With r2SCAN, we obtain for the (001) surface plane of Li2O (lithium oxide) (Pnma) an E_surf of 0.71 J/m^2.
Calculations on the (102) surface of Te2O4I (P-1) with r2SCAN+rVV10 yield an E_surf of 0.23 J/m^2.
With r2SCAN+rVV10, we obtain for the (101) surface of Fr4SnTe4 (P-421c) (another cut) an E_surf of 0.30 J/m^2.
Calculations on the (110) surface of NaCo9Si4 (I4/mcm) with r2SCAN yield an E_surf of 1.90 J/m^2.